r²SCAN (on a learned potential's structures, which DFT didn't relax again where its forces were small, with any size correction from that potential's own relaxations) predicts that tetragonal LiOH (P4/nmm) (ion: Li, by: vacancy, directions: 3) has a 3D Li vacancy migration barrier of 0.48 eV. r²SCAN+rVV10 (on a learned potential's structures, which DFT didn't relax again where its forces were small, with any size correction from that potential's own relaxations) predicts that tetragonal lithium tungsten nitride Li6WN4 (P42/nmc) (ion: Li, by: vacancy, directions: 3) has a 3D Li vacancy migration barrier of 0.56 eV. r²SCAN (on a learned potential's structures, which DFT didn't relax again where its forces were small, with any size correction from that potential's own relaxations) gives alpha-Li2O a 3D Li vacancy migration barrier of 0.28 eV.